| crystal | space group | method | atomic volume [Å3/atom] |
|---|---|---|---|
| orthorhombic RuGdB₂ | Pnma | DFT (r2SCAN) | 12.6 |
| tetragonal PuMgLi₂O₄ | I4̄m2 | r2SCAN+U | 11.0 |